Calculated properties

With r2SCAN meta-GGA, we obtain for Na5AuO2Te in P4/mmm a density ρ of 4.08 g/cc, an E_compound − E_competing phases of 24 meV per atom and a cohesive energy Ec of 3.05 eV/atom.
With r2SCAN+D4, we obtain for trigonal Bi2Ge2Te5 a density ρ of 7.06 g/cc and an E_compound − E_competing phases of 45 meV per atom. Experiment gives Bi2Ge2Te5 (P-3m1) a density of 7.28 g/cm³ (trigonal, 87 K, calculated from lattice parameters).
Calculations on K2OsI6 in P4/mnc with r2SCAN+rVV10 yield a density ρ of 5.10 g/cc, an E_compound − E_competing phases of 69 meV per atom, a cohesive energy Ec of 2.83 eV/atom and a DOS at EF of 0.00 per eV per atom.
With r2SCAN meta-GGA, we obtain for CsNa2 in I4_1/amd a density ρ of 1.49 g/cc, an E_compound − E_competing phases of 60 meV per atom, a cohesive energy Ec of 0.89 eV/atom and a DOS at EF of 0.64 per eV per atom.
Calculations on PbFeSbBr7 in P-1 with r2SCAN+rVV10 yield a density ρ of 4.97 g/cc, an E_compound − E_competing phases of 49 meV per atom and a cohesive energy Ec of 2.86 eV/atom.
Calculations on guyanaite (CrO(OH)) in Pmn2_1 with r2SCAN meta-GGA yield a density ρ of 4.53 g/cc, an E_compound − E_competing phases of -8 meV per atom and a cohesive energy Ec of 4.81 eV/atom. In experiments on CrO(OH) (bracewellite, Pnma), the density is 4.47 g/cm³ (single crystal).
With r2SCAN meta-GGA, we obtain for Al2O3 in Pbcn a density ρ of 4.07 g/cc, an E_compound − E_competing phases of 101 meV per atom and a cohesive energy Ec of 6.35 eV/atom. In the lab, Al2O3 (hexagonal, R-3c) shows a cohesive energy of 6.342 eV per atom (0 K). In the lab, Al2O3 (phase not stated) shows a density of 3980 kg/m³ (ceramic, 99.5% Al2O3).
Calculations on Tm5Al2Sb in Fmmm with r2SCAN meta-GGA yield a density ρ of 8.36 g/cc, an E_compound − E_competing phases of 8 meV per atom and a DOS at EF of 0.63 per eV per atom.
With r2SCAN meta-GGA, we obtain for LiTiPtGa in F-43m a density ρ of 9.37 g/cc, an E_compound − E_competing phases of -130 meV per atom and a cohesive energy Ec of 4.56 eV/atom.
Calculations on SrPd5Ge3 in Cmcm with r2SCAN meta-GGA yield a density ρ of 8.42 g/cc, a cohesive energy Ec of 4.40 eV/atom and a DOS at EF of 0.40 per eV per atom.
With r2SCAN+rVV10, we obtain for TiPN3 in Pm a density ρ of 3.18 g/cc, an E_compound − E_competing phases of 81 meV per atom and a cohesive energy Ec of 5.58 eV/atom.
With r2SCAN+rVV10, we obtain for TlFeCl6 in R-3 a density ρ of 4.23 g/cc, an E_compound − E_competing phases of 54 meV per atom and a cohesive energy Ec of 2.89 eV/atom.
Calculations on Mn2(CO3)(SeO3) in Pc with r2SCAN+U yield a density ρ of 4.26 g/cc and an E_compound − E_competing phases of 69 meV per atom.
With DFT (PBE), we obtain for Cs2AgTaS4 in Fddd a density ρ of 4.10 g/cc, an E_compound − E_competing phases of -44 meV per atom and a cohesive energy Ec of 4.15 eV/atom.
Calculations on Ti2Ta5B4N5 in P-6m2 with r2SCAN meta-GGA yield a density ρ of 11.78 g/cc, an E_compound − E_competing phases of 144 meV per atom, a cohesive energy Ec of 7.30 eV/atom and a DOS at EF of 0.37 per eV per atom.
Calculations on Cs5MnSe4 in I-4 with DFT (PBE) yield a density ρ of 3.92 g/cc, an E_compound − E_competing phases of 81 meV per atom, a cohesive energy Ec of 2.73 eV/atom and a DOS at EF of 0.92 per eV per atom.
With r2SCAN+rVV10, we obtain for GaCrSe3 in R3m a density ρ of 5.29 g/cc, an E_compound − E_competing phases of 21 meV per atom and a cohesive energy Ec of 3.74 eV/atom.
Calculations on Fe3Cr2O7F7 in Cm with DFT (PBE) yield a density ρ of 2.10 g/cc, an E_compound − E_competing phases of 26 meV per atom and a cohesive energy Ec of 4.65 eV/atom.
With r2SCAN+rVV10, we obtain for Bi4As2Te3 in P-3m1 a density ρ of 8.10 g/cc, an E_compound − E_competing phases of 26 meV per atom and a cohesive energy Ec of 2.79 eV/atom.
With r2SCAN+D4, we obtain for BiCdO3 in R3 (NSP calculation) a density ρ of 8.60 g/cc.
With r2SCAN meta-GGA, we obtain for low-temperature LaIr2Si2 a density ρ of 10.90 g/cc, an E_compound − E_competing phases of -89 meV per atom, a cohesive energy Ec of 6.63 eV/atom and a DOS at EF of 0.31 per eV per atom.
With r2SCAN+U+rVV10, we obtain for NiCoO2 in P4/mmm a density ρ of 6.66 g/cc and an E_compound − E_competing phases of 8 meV per atom.
With DFT (PBE), we obtain for double perovskite La2FeCrO6 in R-3 a density ρ of 6.62 g/cc, an E_compound − E_competing phases of 8 meV per atom and a cohesive energy Ec of 6.20 eV/atom.
Calculations on Be3Al2Si5C8 in P3m1 with DFT-LDA yield a density ρ of 3.11 g/cc.